- hexagonal Al5C3N in P63mc, hexagonal: HSE06 high-frequency dielectric constant ε_∞ 6.30, n 2.51, birefringence magnitude 0.116, below-gap reflectance 0.185, electronic dipole polarizability 15.5 Å³ per formula unit
- tetragonal Hf2ZrPt4Sb4 in I-42m, tetragonal: HSE06 high-frequency dielectric constant ε_∞ 14.6, n 3.82, birefringence magnitude 0.062, below-gap reflectance 0.343, electronic dipole polarizability 49.6 Å³ per formula unit
- thiospinel MnSc2S4: r²SCAN and PBEsol+U high-frequency dielectric constant ε_∞ 7.26, ε_ionic 8.08, n 2.69, birefringence magnitude 0.000, below-gap reflectance 0.210, electronic dipole polarizability 24.1 Å³ per formula unit
- monoclinic OsO3F2 in P21/c, monoclinic: HSE06 high-frequency dielectric constant ε_∞ 3.10, n 1.76, birefringence magnitude 0.135, below-gap reflectance 0.076, electronic dipole polarizability 7.49 Å³ per formula unit
- tetragonal C8H8Br2CoN4 in I4122, tetragonal: r²SCAN+rVV10 and HSE06 high-frequency dielectric constant ε_∞ 3.06, ε_ionic 0.83, n 1.75, birefringence magnitude 0.010, below-gap reflectance 0.074, electronic dipole polarizability 26.6 Å³ per formula unit
- Cu2FeSnS4 in P-42m: r²SCAN+U and PBEsol+U high-frequency dielectric constant ε_∞ 11.5, ε_ionic 2.00, n 3.39, birefringence magnitude 0.002, below-gap reflectance 0.296, electronic dipole polarizability 29.6 Å³ per formula unit
- NaH2AsO4·H2O in P21/m: r²SCAN and r²SCAN+rVV10 high-frequency dielectric constant ε_∞ 2.40, ε_ionic 3.15, n 1.55, birefringence magnitude 0.035, below-gap reflectance 0.047, electronic dipole polarizability 8.40 Å³ per formula unit [measured: NaH2AsO4(H2O)1 (orthorhombic): refractive index = 1.5535 (at 589 nm)]
- hexagonal BaMnSi3O9 in P-6c2, hexagonal: HSE06 high-frequency dielectric constant ε_∞ 3.19, n 1.78, birefringence magnitude 0.048, below-gap reflectance 0.079, electronic dipole polarizability 18.2 Å³ per formula unit
- LiLa2OsO6 in P21/c: r²SCAN and HSE06 high-frequency dielectric constant ε_∞ 4.75, ε_ionic 18.2, n 2.18, birefringence magnitude 0.041, below-gap reflectance 0.138, electronic dipole polarizability 16.5 Å³ per formula unit
- monoclinic AlB12C2 in Cm, monoclinic: r²SCAN and HSE06 high-frequency dielectric constant ε_∞ 12.2, ε_ionic 2.94, n 3.50, birefringence magnitude 0.697, below-gap reflectance 0.308, electronic dipole polarizability 21.7 Å³ per formula unit
- Mg3MnTe4 in P-4m2: r²SCAN+rVV10 and PBEsol+U high-frequency dielectric constant ε_∞ 5.86, ε_ionic 2.19, n 2.42, birefringence magnitude 0.012, below-gap reflectance 0.173, electronic dipole polarizability 38.7 Å³ per formula unit
- orthorhombic BaCr2O4 in Pmmn, orthorhombic: r²SCAN+U and HSE06 high-frequency dielectric constant ε_∞ 4.06, ε_ionic 7.16, n 2.01, birefringence magnitude 0.111, below-gap reflectance 0.113, electronic dipole polarizability 11.4 Å³ per formula unit
- monoclinic PdAu2F8 in P21/c, monoclinic: r²SCAN and HSE06 high-frequency dielectric constant ε_∞ 3.01, ε_ionic 1.34, n 1.73, birefringence magnitude 0.298, below-gap reflectance 0.072, electronic dipole polarizability 15.1 Å³ per formula unit
- RhAs2 in P21/c: r²SCAN high-frequency dielectric constant ε_∞ 24.7, ε_ionic 7.42, n 4.97, birefringence magnitude 0.382, below-gap reflectance 0.442, electronic dipole polarizability 11.1 Å³ per formula unit
- monoclinic Mg6Se5S in C2/m, monoclinic: r²SCAN high-frequency dielectric constant ε_∞ 5.61, ε_ionic 11.5, n 2.37, birefringence magnitude 0.002, below-gap reflectance 0.165, electronic dipole polarizability 34.7 Å³ per formula unit
- trigonal ZnRe2O8 in P-3m1, trigonal: HSE06 high-frequency dielectric constant ε_∞ 2.92, n 1.71, birefringence magnitude 0.049, below-gap reflectance 0.068, electronic dipole polarizability 15.8 Å³ per formula unit